Computed values

breakdown of Pt(CH$_3$)$_3$ already adsorbed on platinum (111) into Pt(CH$_3$)$_2$* and CH$_3$*
functional: harmonic transition-state theory on RPBE//rev-vdW-DF2
log10 of the forward rate coefficient in s⁻¹ at 200 °C: 3.8
log10 of the forward rate coefficient in s⁻¹ at 300 °C: 5.3
log10 of the forward rate coefficient in s⁻¹ at 400 °C: 6.4
log10 of the reverse reaction rate per site in s⁻¹ at unit coverages and 300 °C: 2.2

N on O's site in amorphous In-Ga-Zn oxide (In:Ga:Zn = 10:1:1), at an O site originally bonded to Ga at 1.86 Å, In at 2.18 Å, In at 2.24 Å, In at 2.28 Å
functional: DD-PBE0
remark: a learned potential made the glass; not checked against measurements, and a related check on crystals missed; one site in one model
reaction energy for filling the oxygen vacancy with ½N$_2$ (charge state 0 → -1, Fermi level at the CBM, negative if favorable): -0.27 eV
reaction energy for filling the oxygen vacancy with ½N$_2$ (charge state +2 → -1, Fermi level at the CBM, negative if favorable): -0.49 eV

amorphous In-Zn-O with In:Zn = 2:1, O vacancy holding two H (charge +1; as two H on metals; the missing O was bonded to 3 In and 1 Zn; nearest metals In at 2.2 Å, In at 2.2 Å, In at 2.5 Å, Zn at 2.6 Å and In at 3.3 Å)
functional: HSE06 on r2SCAN geometries
remark: not checked against measurements; a learned potential made the glass; the structure isn't a minimum in HSE06; this form is never the stable one in HSE06
standard deviation of the full EPR spectrum due to In, Ga and H hyperfine splittings: 24.1 mT
overall ESR hyperfine broadening from In, Ga and H nuclei (standard deviation σ, single dominant nucleus excluded): 17.9 mT
spin participation ratio (as a fraction of a cell of about 170 atoms): 0.036

As substituting for Si at the Σ5 (001) twist grain boundary in diamond-cubic Si, substituting for Si 0.6 Å from the boundary plane, charge 0, one solute atom per 1.48 nm²
functional: r2SCAN meta-GGA
remark: not checked against measurements; a carrier is delocalized, so it depends on the cell's size
solute segregation energy, referenced to a substitutional site in bulk Si (negative values favour segregation): -0.19 eV

three-coordinated Si defect (2 × Si, 1 × O neighbors) near the interface of Si(001) with a SiO$_2$/HfO$_2$ stack, SiO$_2$ next to the Si, 0.6 Å into the Si from interface 1, the upper (001) face of Si against SiO2, total charge 0, reaction: Si• + H2S → Si-SH + H
functional: HISS
remark: one path at one site in one model; the released atom ends up bonded, not free; more than one step, with one saddle converged; not checked against measurements
TS energy referenced to the separated reactants, neutral dangling bond and gas-phase H$_2$S: 1.27 eV

Ir in Fm$\bar{3}$m, free-standing 0.22 nm thick (111) film, thickness 1 ML, temperature 300 K, current direction [10$\bar{1}$]
functional: r2SCAN meta-GGA
remark: not checked against measurements; the relaxation wasn't fully converged; magnetic here, unlike the bulk, perhaps spuriously
ballistic Landauer conductance per width: 8.84 G₀/nm
ballistic conductance normalised to cross-sectional area: 3.08 ×10¹⁵ S/m²
ballistic conductance per unit area relative to bulk: 1.53
(σ/τ)/(σ/τ)_bulk at equal constant τ: 1.62
relative contribution of the majority spin channel to the total ballistic conductance: 30 %

clean Ru(0001), reaction [C4H9S]* + Ta(NMe2)5 → NMe2* + [C4H9S]Ta(NMe2)4 (Ta(NMe2)5 = pentakis(dimethylamido)tantalum) at a full inhibitor layer of butanethiol (bound by BuSH → C4H9S* + ½ H2; 5.7 per nm²), less one molecule per cell,, 1.57 nm² supercell, gas pressure 10 Pa
functional: transition-state theory on optB88-vdW//r2SCAN+rVV10
remark: not checked against measurements; a structure isn't fully relaxed; an inhibitor lifts off the surface, over an unknown barrier; from a constrained structure, not a true saddle; the final products' energy is unknown; with estimated vibrations
log10 of the site-normalized net reaction rate in s⁻¹ at 150 °C, with competing channels neglected: -67.0
log10 of the site-normalized net reaction rate in s⁻¹ at 250 °C, with competing channels neglected: -55.5
log10 of the site-normalized net reaction rate in s⁻¹ at 350 °C, with competing channels neglected: -47.7

sinoite (Si$_2$N$_2$O), aluminum dopant on a silicon site ($\mathrm{Al_{Si}}$), most favourable atomic arrangement for each defect charge
functional: HSE06 hybrid DFT
remark: not checked against measurements
relaxation volume at charge +1, Fermi level at the top of the valence band: 4.9 Å³
relaxation volume in charge state +1 with the Fermi level at the conduction band minimum: 14.2 Å³

adlayer of MoCp on Mo(321), cell cross-section 1.67 nm^2
functional: rev-vdW-DF2
remark: not checked against measurements; a forced packing, past saturation
mean energy of formation per adsorbate from Mo(s), CH$_4$(g) and H$_2$(g) at 4.8 per nm²: 4.93 eV

La-doped polar orthorhombic ZrO$_2$ (Pca2₁) with La on 12.5% of cation sites and charge-compensating vacancies on 3.12% of O sites, σ = 0, single SQS configuration, Zr$_{28}$La$_4$O$_{62}$
functional: DFT-LDA
remark: not checked against measurements; the polar phase is strongly distorted
a lattice parameter: 5.204 Å
unit-cell edge b: 5.094 Å
c: 5.141 Å

Ge dangling bond with mixed back-bonding (two Si, one Ge) near SiO$_2$-covered relaxed Si$_{0.25}$Ge$_{0.75}$(001), 1.4 Å into the Si0.25Ge0.75 from interface 1, total charge 0, reaction: Ge• + H2O → Ge-OH + H
functional: r2SCAN + transition-state theory with a kT/h prefactor
remark: one path at one site in one model; the released atom ends up bonded, not free; not checked against measurements
log10 of the ZPE-corrected forward rate constant in s⁻¹ at 125 °C: -2.8
log10 of the ZPE-corrected forward rate constant in s⁻¹ at 400 °C: 3.9
decadic logarithm of the ZPVE-corrected rate constant of the reverse reaction in s⁻¹ at 125 °C: 2.0
decadic logarithm of the ZPVE-corrected rate constant of the reverse reaction in s⁻¹ at 400 °C: 6.7

gas-phase reaction between MoOCl$_4$ and N$_2$H$_4$ yielding the addition product Mo(NH$_2$NH)(OH)Cl$_4$
functional: transition-state theory with Eckart tunneling on PBE0-D3(BJ)//ωB97X-D3(BJ)
remark: not checked against measurements; may be far slower at low pressure
log10 k at 100 °C (high-pressure limit, k in cm³ molecule⁻¹ s⁻¹): -19.9
log10 k at 200 °C (high-pressure limit, k in cm³ molecule⁻¹ s⁻¹): -19.0
log10 k at 300 °C (high-pressure limit, k in cm³ molecule⁻¹ s⁻¹): -18.4
log10 k at 400 °C (high-pressure limit, k in cm³ molecule⁻¹ s⁻¹): -17.8